Q: What does PBEsol on r²SCAN+rVV10 geometries give for (La, Cl) co-doped rutile TiO₂ with 1 La replacing Ti and 1 Cl replacing O in 8 formula units (lowest-energy ordering found, stress-free Imm2 structure, ideal rutile setting with a ≤ b) (remark: this method missed its lab check)?
A: The electronic dielectric constant along a is 5.81, the electronic dielectric constant ε_∞ along b is 5.81 and the clamped-ion dielectric constant in the c direction is 6.49.

Task: estimate the ωB97X-D3(BJ) result for gaseous TaCl4(NH2) (name: amidotetrachlorotantalum).
Answer: distance from the Ta centre to the nearest ligand Cl atom 2.287 Å, longest Ta(center)–Cl(ligand) distance 2.321 Å, Ta-N internuclear distance 1.947 Å, smallest angle between two Ta–Cl bonds at the same Ta atom 92 °, largest Cl–Ta–Cl bond angle 171 ° and smallest chlorine–tantalum–nitrogen angle 86 °

Q: What does RPBE//rev-vdW-DF2 give for CH₂NH(a) → CH₂N(a) + H(a) on the Co(0001) facet (remark: not checked against measurements)?
A: The reaction energy with each species adsorbed separately is -0.42 eV.

Task: estimate the DFT-LDA result for orthorhombic Pca2₁ Hf₀.₅Zr₀.₅O₂ (ε_biax = -2%, (101) film, one Hf₁₆Zr₁₆O₆₄ SQS, monodomain, axes: 1 long, 3 along P (P = 0 in fluorite)) (remark: not checked against measurements).
Answer: C11 455 GPa, C22 395 GPa, C33 386 GPa, C23 142 GPa, C13 150 GPa and C12 202 GPa

Task: estimate the r²SCAN-D4//ωB97X-D3(BJ) result for the electron-induced heterolytic cleavage PO₂ → PO⁺ + O⁻ in the gas phase (remark: not checked against measurements).
Answer: thermochemical threshold E_th(0 K) 12.56 eV

Task: estimate the r²SCAN result for the polar Pca2₁ phase of HfO₂ with 6.25 cat.% Y and compensating vacancies on 1.56% of O sites (stress-free, Hf₃₀Y₂O₆₃ SQS supercell, one configuration) (remark: not checked against measurements).
Answer: mean optical dielectric constant 4.64

Task: estimate the RPBE//rev-vdW-DF2 result for O_ad on acac/Rh(111) with an acac areal density of 1.9 nm⁻² (1.57 nm² cell, acac: acetylacetonate) (remark: the same calculation in rev-vdW-DF2 missed its lab check on clean surfaces; the clean surface's cell may differ in width).
Answer: adsorption energy penalty vs. the clean surface (positive = weaker binding) 0.13 eV

Task: estimate the ωB97M-V without VV10//ωB97X-D3(BJ) result for gaseous BBr3(thf) (name: tribromo(tetrahydrofuran)boron) (remark: not checked against measurements).
Answer: orientationally averaged static electronic polarizability 19.0 Å^3

Task: estimate the rev-vdW-DF2 result for an adlayer of Cp on Al/Rh-terminated RhAl(110) (1.01 nm² cell) (remark: not checked against measurements; at best metastable in rev-vdW-DF2; a forced packing, past saturation; lies above a mixture of thinner and denser layers in rev-vdW-DF2).
Answer: mean reaction energy per adsorbate for forming the adlayer from CH₄(g) and H₂(g), at 4.9 nm⁻² 6.01 eV

Q: What does HISS give for a Zn substitutional (ZnSi) in Si (total spin moment of 2 μB in the 0 charge state and 1 μB in the -1 charge state) (remark: the spin is unsure; this method missed its lab check)?
A: The charge-state transition level (0/-) referenced to the VBM is 0.43 eV and the charge-state transition level (0/-) under the CBM is 0.99 eV.
When Si (Fd-3m) is measured, the defect level above the valence band is 0.3 eV (for Zn, acceptor) and the defect level below the conduction band is 0.55 eV (for Zn, acceptor).

Q: What does r²SCAN on r²SCAN+rVV10 geometries give for a C atom (in C2H2; bonded to H and C, and to Si of the surface) of reacted C2H2 (inserted into a surface Si-O bond) on amorphous SiO2 with 4.1 OH per nm² (coverage 0.69 per nm²) (remark: one small patch, and a learned potential made the glass; the surface is metastable, as it has a lower form; other products may be lower)?
A: The Bader charge on C in the ground state is -0.67 e, the Bader charge on C in the core-hole state, including the charge of the hole is -1.51 e and the adsorbate's uptake of Bader electrons in response to core ionisation (overstates the charge transfer) is 0.35.

Task: estimate the DD-RSH-CAM result for Li on W's site in 2H-WS2 [P63/mmc].
Answer: zero-phonon line energy E_ZPL for capture of a hole by the defect with charge -2 1.02 eV, Franck–Condon relaxation energy on hole trapping by the -2 charge state 0.04 eV, vertical emission energy for radiative hole capture by the -2 state 0.98 eV and emission FWHM at room temperature for hole capture in charge state -2 0.11 eV